Computed values

Calculations on the complex formed by a S dopant on an O site and a S dopant on an O site in baddeleyite-type hafnium oxide (charge +1, spin 1/2, on the O site with 3 Hf at a mean 2.08 Å and the O site with 3 Hf at a mean 2.08 Å, about C1 symmetry, nucleus: Hf with 6 O at 2.04 to 2.25 Å and 1 S at 2.55 Å, 5.09 Å from the atom with the most spin) with DFT-HSE06 (remark: this charge is never the stable one; the isotropic part lacks core polarization) yield a principal ¹⁷⁷Hf hyperfine value (smallest in size) of 79.2 MHz, a principal ¹⁷⁷Hf hyperfine value (middle in size) of 80.4 MHz and a principal ¹⁷⁷Hf hyperfine value (largest in size) of 109 MHz.